DFT results

initially bare Cu(110), then modified (added S: 1.4 per nm²), recoil ejection of S from the surface, kick along the outward normal to the S atom, which has 5 S-Cu bonds to the surface and is outermost, 0.72 nm² cell at 0 K, one trajectory after a recoil of 5.627 eV
functional: r2SCAN molecular dynamics
S restoring force (t = 9.2 fs): 2.37 eV/Å
S restoring force (t = 19.82 fs): 3.07 eV/Å
S restoring force (t = 33.22 fs): 2.67 eV/Å
S restoring force (t = 48.09 fs): 1.32 eV/Å
S restoring force (t = 71.66 fs): 0.77 eV/Å
S restoring force (t = 101.38 fs): 0.32 eV/Å